Computed values

| compound | case | method | remark | segregation energy from the same sort of site in bulk TiSi2 (negative if bound) (most stable site) [eV] |
|---|---|---|---|---|
| Ta occupying Si sites at the (113) twin plane in C54 TiSi2 | solute coverage 1.4 nm⁻², axes a < b < c | RPBE | not checked against measurements | -1.85 |